Calculated properties

Crystal	Space group	System	Functional	Remark	Result
YTiPt6	P4/mmm	+2.25% shear strain between [110] and [001]	MACE-MPA-0 (machine-learned potential)	-	ΔE vs. the undeformed cell 2.651 meV per atom; shear stress 2.279 GPa
C2H12Ga2N2	P21/c	+2.25% shear strain between [001] and [010]	rMS-RPBEl	doubtful	hole effective mass mh* harmonically averaged over directions 4.271 m₀
VZrPtS6	P3m1	-	r2SCAN+D3(BJ)	doubtful: it includes the strain energy of another functional's geometry	heat of formation -1.12 eV/atom
PbSe2 (lead diselenide)	Pbcn	-	rSCAN	-	average volume per atom 31.2 A^3/atom
MoW3Se7Te	P3m1	-	optB88-vdW	-	average volume per atom 21.8 A^3/atom
SrPd2In	Pmmn	-	SevenNet-l3i5 (machine-learned potential)	-	heat of formation -0.65 eV/atom
cubic perovskite silver tantalate	-	-	r2SCAN meta-GGA	-	hole effective mass mh* harmonically averaged over directions 1.610 m₀; isotropic shear modulus μ (Hill approximation) 102.0 GPa; isotropic Young's modulus in the Voigt–Reuss–Hill (VRH) scheme 266.0 GPa; elastic constant C11 463.5 GPa; elastic constant C12 108.1 GPa
SiSn	I-4m2	-	AM05	doubtful: it includes the strain energy of another functional's geometry	heat of formation 0.29 eV/atom